With r2SCAN+rVV10, we obtain for RbAgS in P63/mmc an atomic volume of 26 Å^3/atom. Calculations on Pd2S3Br in C2/m with r2SCAN+rVV10 yield an E_form of -0.3 eV per atom.